Calculated properties

Heusler GaPd2Li (wavelength: 633, thickness: 10) was studied in PBEsol, where its minimum principal-axis plasma energy ħω_p,min equals 6.81 eV, its ratio of the second-largest to the largest principal plasma energy equals 1, its optical reflectivity at a wavelength of 633 nm equals 63 %, its plasmonic figure of merit −ε′/ε″ at 633 nm equals 0.77, its L* value equals 79 and its CIELAB a* equals 4.
Within r2SCAN+rVV10, Rh2RbP2 (I4/mmm, No. 139) (wavelength: 633, thickness: 10) is found to have a minimum principal-axis plasma energy ħω_p,min of 1.10 eV, an optical reflectivity at a wavelength of 633 nm of 31 %, a plasmonic figure of merit −ε′/ε″ at 633 nm of 0.00, a L* value of 65, a CIELAB a* of 0.00 and a b* color value (+ yellow, − blue) of -10.
Within r2SCAN+rVV10, Bi4Li2Na2K (I4mm, No. 107) is found to have a minimum principal-axis plasma energy ħω_p,min of 0.48 eV.
Sn3Sc (Cmcm, No. 63) (wavelength: 633, thickness: 10) was studied in PBEsol, where its minimum principal-axis plasma energy ħω_p,min equals 3.53 eV, its ratio of the second-largest to the largest principal plasma energy equals 0.98, its optical reflectivity at a wavelength of 633 nm equals 70 %, its plasmonic figure of merit −ε′/ε″ at 633 nm equals 0.61, its L* value equals 85 and its CIELAB a* equals 2.
Within r2SCAN, Ga3Pd2Y (P6/mmm, No. 191) (wavelength: 633, thickness: 10) is found to have a minimum principal-axis plasma energy ħω_p,min of 5.68 eV, an optical reflectivity at a wavelength of 633 nm of 49 %, a plasmonic figure of merit −ε′/ε″ at 633 nm of 0.00, a L* value of 77, a CIELAB a* of -4 and a b* color value (+ yellow, − blue) of 8.
CdPdLu (P-62m, No. 189) (wavelength: 633, thickness: 10) was studied in PBE, where its minimum principal-axis plasma energy ħω_p,min equals 3.40 eV, its optical reflectivity at a wavelength of 633 nm equals 59 %, its plasmonic figure of merit −ε′/ε″ at 633 nm equals 0.56, its L* value equals 79, its CIELAB a* equals -1 and its b* color value (+ yellow, − blue) equals 10.
Within r2SCAN, KPtB (P-6m2) is found to have a minimum principal-axis plasma energy ħω_p,min of 1.19 eV, a solar-weighted absorptance of a planar surface of 43 %, a plasmonic figure of merit −ε′/ε″ at 633 nm of 0.00, an optical reflectivity at a wavelength of 633 nm of 50 %, a visible light transmittance of a film 10 nm thick of 52 % and a reflectance contrast between polarisations at 633 nm of 50 points.
Rb3Cl2 (R-3m, No. 166) (wavelength: 532, thickness: 10) was studied in r2SCAN, where its minimum principal-axis plasma energy ħω_p,min equals 0.03 eV, its ratio of the second-largest to the largest principal plasma energy equals 1, its width of the transparency window above the lowest plasmon equals 5.30 eV, its optical reflectivity at a wavelength of 532 nm equals 28 %, its plasmonic figure of merit −ε′/ε″ at 532 nm equals 0.00 and its L* value equals 52.
Within r2SCAN, Cu5Li9Si5 (R3m, No. 160) is found to have a minimum principal-axis plasma energy ħω_p,min of 4.62 eV, a solar-weighted absorptance of a planar surface of 37 %, a plasmonic figure of merit −ε′/ε″ at 532 nm of 0.00, an optical reflectivity at a wavelength of 532 nm of 16 %, a visible light transmittance of a film 10 nm thick of 76 % and a reflectance contrast between polarisations at 532 nm of 12 points.
Within r2SCAN, PtAu2Al6 (Immm) is found to have a minimum principal-axis plasma energy ħω_p,min of 7.42 eV, a solar-weighted absorptance of a planar surface of 23 %, a plasmonic figure of merit −ε′/ε″ at 633 nm of 4.08, an optical reflectivity at a wavelength of 633 nm of 88 %, a visible light transmittance of a film 10 nm thick of 70 % and a reflectance contrast between polarisations at 633 nm of 0 points.
Within r2SCAN, B2 CoZr is found to have a minimum principal-axis plasma energy ħω_p,min of 5.12 eV, a solar-weighted absorptance of a planar surface of 49 %, a plasmonic figure of merit −ε′/ε″ at 633 nm of 0.00, an optical reflectivity at a wavelength of 633 nm of 45 % and a visible light transmittance of a 10 nm thick film of 26 %.
Within PBEsol, BaGe3 (Pm-3m, No. 221) (wavelength: 800, thickness: 10) is found to have a minimum principal-axis plasma energy ħω_p,min of 4.76 eV, an optical reflectivity at a wavelength of 800 nm of 79 %, a plasmonic figure of merit −ε′/ε″ at 800 nm of 0.78, a L* value of 91, a CIELAB a* of 0.00 and a b* color value (+ yellow, − blue) of 0.00.